{"compound": "carbon dioxide", "space_group": "Pa-3", "system": "B incorporated on the C sublattice (B_C)", "method": "r²SCAN+rVV10, against HSE06's band edges", "remark": "relaxed again to a volume 8% smaller than its try's", "peak of the defect's emission [eV]": 4.37, "defect's classical barrier to capture [eV]": 13.39}
{"compound": "zincite (zinc monoxide)", "system": "Si incorporated on the O sublattice (Si_O)", "method": "r²SCAN, against HSE06's band edges", "peak of the defect's emission [eV]": 0.87, "defect's classical barrier to capture [eV]": 0.25}
{"compound": "Cd5OS4", "space_group": "I-4m2", "system": "As on S's site", "method": "r²SCAN, against HSE06's band edges", "peak of the defect's emission [eV]": 0.83, "defect's classical barrier to capture [eV]": 0.54}